DFT results

Q: What does HSE give for Hg₃F₂ (space group I4/mmm)?
A: The calculated Eg^dir is 1.75 eV.

Q: What does r²SCAN+rVV10 give for Bi₂HgSe₄ (space group C2/m)?
A: The calculated Eg^dir is 1.20 eV.

Q: What does HSE give for beta-Ca₂SiO₄ (space group P2₁/c)?
A: The calculated Eg^dir is 6.58 eV, the volumetric mass density is 3.31 g/cc and the energy above the convex hull of competing phases is 34 meV atom⁻¹.
When it is measured, the density is 3.27 g/cm³ (form I, monoclinic).

Task: estimate the HSE result for HgCdAl₄O₈ (space group F4̄3m).
Answer: calculated Eg^dir 3.51 eV